At the LDA level, ZnSnS2 (P-6m2) (at 1 GPa) shows a computed direct band gap of 0.509 eV.